Simulation summary

DFT-r2SCAN predicts that orthorhombic LiGdHfO₄ [Pbcm, no. 57] has a largest atomic moment of 6.82 μB, a magnetisation of 0.00 T and a lead of parallel spins over the best other order of -2 meV per magnetic atom.
DFT-r2SCAN predicts that Cr3ZnB [I4/mmm] has a largest atomic moment of 2.64 μB, a magnetisation of 0.00 T and a size of the spin polarisation at Fermi level of 0.00 %.